NbRu5Ge4 (P4/mmm)
functional: GGA-PBEsol
incompressibility: 246 GPa

Rb2SrSn2Te4 (C2/m)
functional: LAK
electron band mass: 0.26 m0